Computed values

Lu3YN4 (space group R-3m) | HSE | computed smallest valence-to-conduction band separation at the same k-point: 1.57 eV